LaPt4Au (space group F-43m) was studied in r²SCAN, where its shear modulus equals 65.7 GPa, its Young's modulus equals 175 GPa, its Poisson ratio equals 0.33, its density equals 16.7 g/cm³, its hydrostatic bulk modulus equals 176 GPa and its universal anisotropy index equals 0.18.
Within r²SCAN, Sc₃Au₄Al₂ (space group C2/m) is found to have a formation energy of -0.80 eV per atom.